DFT results

We ran GGA-PBE on rhombohedral AsBrMo [#160] (at 1 GPa) and found that its calculated minimum direct band gap is 0.794 eV.

When a free-standing 2D crystal of indium monoselenide is calculated with PBE+D4, the E_vac − E_CBM is 4.56 eV.

We ran GGA-PBEsol on trigonal silicon carbide [#156] and found that its mean density of states in a window of roughly ±0.2 eV centred on EF is 0.316 states/eV per atom.

When a sheet of ZrPtS2Se2 is calculated with r²SCAN (remark: doubtful), the ionization energy is 6.17 eV.